When NbPt2 (Immm, No. 71) is calculated with r2SCAN, the formation energy is -0.77 eV per atom. When La3ScIn12 (P4/mmm, No. 123) is calculated with r2SCAN, the formation energy is -0.54 eV per atom. We ran r2SCAN+rVV10 on Cs3CdBr6 (Cmc2_1, No. 36) and found that its formation energy is -1.49 eV per atom. When Na3DyTm2S6 (C2/m, No. 12) is calculated with r2SCAN, the formation energy is -2.15 eV per atom. We ran r2SCAN+rVV10 on K3AsSe4 (Pnma) and found that its formation energy is -0.97 eV per atom. We ran r2SCAN+rVV10 on Ag3AuI8 (C2/m, No. 12) and found that its formation energy is -0.14 eV per atom. When YMgAg (P-62m, No. 189) is calculated with r2SCAN, the formation energy is -0.28 eV per atom. We ran r2SCAN on Pd2Pt3Cu2 (C2/m, No. 12) and found that its formation energy is -0.10 eV per atom. When PbSn(AsO4)2 (C2/m, No. 12) is calculated with r2SCAN, the formation energy is -1.50 eV per atom. We ran r2SCAN on PtPb4 (P4/nbm, No. 125) and found that its formation energy is -0.17 eV per atom. When ScZr4Pd5 (P4/mmm) is calculated with r2SCAN, the formation energy is -0.64 eV per atom. When C12H12I3N2Sb (P-1, No. 2) is calculated with r2SCAN+rVV10, the formation energy is -0.08 eV per atom.